Calculated properties

rhombohedral Ba₃NiO₄ (space group R3̄c), aluminum incorporated on the nickel sublattice (AlNi), 1 in every 4 substituted; r²SCAN; lattice constant a: 7.847 Å; lattice constant c: 16.62 Å; mean distance from the doped site to its 3 nearest neighbours: 1.698 Å; change in volume per atom: 0.198 %